We ran r2SCAN+rVV10 on a film of tetragonal HgCdTe₂ (001) [zincblende (100)] on cubic BaZrO₃ (100) and found that its work of separation (WoS) is 0.427 J/m2, its minimum distance across the interface d_min is 2.46 Å and its interfacial dipole shift is 0.614 eV. When a film of α-Al (111) on monoclinic Ga₂S₃ (010) is calculated with r2SCAN+rVV10 (remark: this method failed a lab check: work of separation), the work of separation (WoS) is 0.687 J/m2. We ran r2SCAN+rVV10 on a film of half-Heusler VFeSb (110) on cubic InP (110) and found that its work of separation (WoS) is 2.39 J/m2, its minimum distance across the interface d_min is 2.19 Å and its interfacial dipole shift is -0.0793 eV. We ran r2SCAN+rVV10 on a film of cubic MgAu (111) on tetragonal BaTe₃ (101) (remark: this method failed a lab check: work of separation) and found that its work of separation (WoS) is 1.27 J/m2.